DFT results

formula & symmetry & case & theory & remark & surface energy γ [J/m^2] & observed \\
\hline
Ba$_{2}$O$_{5}$Sc$_{2}$ & #55 & (210) slab & r2SCAN & - & 0.95 & - \\
B$_{5}$ThY & #15 & (31-1) slab & r2SCAN & - & 1.49 & - \\
NiCr2GeO6 & R3 & (11-26) surface & r²SCAN+U & may be polar & 1.87 & - \\
spinel MnS$_{4}$Sc$_{2}$ & - & (100) slab & r2SCAN & may be polar & 0.85 & - \\
C$_{4}$MoSc$_{2}$V & #194 & (10-10) slab & PBEsol & - & 2.18 & - \\
Ag2HgGeS4 & I-42m & (103) surface & r2SCAN & - & 0.37 & - \\
As$_{2}$CdMg$_{2}$ & #73 & (001) slab & r2SCAN & - & 1.01 & - \\
AsRhTe & #198 & (210) slab & r2SCAN & may be polar & 1.20 & - \\
Al$_{2}$MgO$_{4}$ spinel & #227 & (110) slab & r2SCAN & - & 2.06 & Al2MgO4 (spinel, Fd-3m): mean surface energy = 1.8 J/m² (surface enthalpy, average over faces, derived indirectly, oxide melt solution calorimetry) \\
BeNaP & #194 & (0001) slab & r²SCAN+rVV10 & - & 0.78 & - \\
BOs & #187 & (30-31) slab & r2SCAN & - & 3.44 & - \\
Be$_{3}$MgSe$_{4}$ & #215 & (100) slab & r²SCAN+rVV10 & - & 0.81 & - \\